With r2SCAN, we obtain for LiSrYbAlSbSe₂ [#166] a bulk modulus of 47 GPa.
Calculations on BaCu₉Al₄ [#140] with r2SCAN yield a bulk modulus of 106 GPa.
With r2SCAN, we obtain for Zr₁₂Al₃N₄ [#25] a bulk modulus of 131 GPa.
With r2SCAN, we obtain for Al₂Si₂Se₇ [#5] a bulk modulus of 28 GPa.
Calculations on Ru8PdZn7Sb8 [Fm-3m] with r2SCAN+rVV10 yield a bulk modulus of 139 GPa.
With r2SCAN, we obtain for AuScO2 [P63/mmc] a bulk modulus of 150 GPa.
With r2SCAN+U, we obtain for YVO₃ [#62] a bulk modulus of 198 GPa.
With r2SCAN, we obtain for KP₄N₇ [#62] a bulk modulus of 127 GPa.